With ωB97X-D3(BJ), we obtain for gaseous SiMe2(OMe)2⁺ (doublet, cation of: dimethoxydimethylsilane) an O–Si–O angle of 115 degrees. With B2GP-PLYP-D3(BJ)//ωB97X-D3(BJ), we obtain for the gas-phase dissociative electron attachment e⁻ + InMe3(thf) → InMe3⁻ + THF (thf: tetrahydrofuran) (remark: not checked against measurements) a 0 K thermochemical limit for the reaction of 0.43 eV. Calculations on the gas-phase dissociative ionization e⁻ + Mo(EtCp)(CO)2 → Mo(EtCp)(CO)⁺ + CO + 2 e⁻ with r2SCAN-D4//ωB97X-D3(BJ) (remark: not checked against measurements) yield a 0 K thermochemical limit for the reaction of 8.63 eV. With transition-state theory on HSE06-D3(BJ)//r2SCAN+rVV10, we obtain for the reaction O-H* + HfCp2Me2 → O-Hf(C5H5)2Me* + CH4 (HfCp2Me2 = bis(cyclopentadienyl)dimethylhafnium) at a full inhibitor layer of acetic acid (bound by AcOH + OH* → C2H3O2* + H2O; 3.4 per nm²), less one molecule per cell, on a-SiO₂ slab with 4.1 surface OH per nm² (in-plane cell area 1.45 nm², pressure of the gas 10 Pa) (remark: not checked against measurements; one patch of a glass that a learned potential made; the slab has a lower form; with estimated vibrations) an Arrhenius activation energy Ea with the adsorbed state as initial state, T = 250 °C of 0.69 eV, a log10 of the surface reaction rate constant relative to the adsorbed state, k in s⁻¹, T = 250 °C of 5.5, a log10 of the reverse rate constant in s⁻¹ at 250 °C of -7.8 and a log10 γ (γ = reaction probability per collision) at 250 °C of -5.2. Calculations on 1L-WS₂ on polar 1L-CuInP₂S₆ (2×2/1×1 stacking, polar layer strained to match, polarization pointing toward WS₂ on its Cu side) with rev-vdW-DF2 (remark: not checked against measurements) yield an interlayer binding energy of 17.92 meV Å⁻², a vertical distance between the nearest atomic planes of adjacent layers of 3.250 Å and an electric potential of the vacuum above relative to the vacuum below of 0.406 V. Calculations on benzene adsorbed on bare Si(100), with buckled dimers (p(2×2)) (molecularly adsorbed at 0.85 per nm²) with r2SCAN+rVV10 (remark: some Bader basins are ill defined) yield a net Bader charge of the adsorbate of -2.32 e. With ωB97X-D3(BJ), we obtain for gaseous IrOCl4 (name: tetrachlorooxoiridium) a q_Hirshfeld(Ir) of 0.53 e, a q_Hirshfeld(O) of -0.09 e, a lowest net atomic charge on Cl from Hirshfeld population analysis of -0.20 e, a most positive Hirshfeld charge on a single Cl atom of -0.02 e, a Hirshfeld atomic spin population of iridium of 0.44 and a Hirshfeld atomic spin population of oxygen of 0.47. Calculations on (Sc, Nb)-codoped t-HfO₂ (P42/nmc) with dopants on 12.5% and 12.5% of cation sites, respectively (fully relaxed, single Hf₂₄Sc₄Nb₄O₆₄ SQS) with r2SCAN+rVV10 (remark: this method missed its lab check) yield an energy referenced to the polar Pca21 structure of 59.0 meV per formula unit.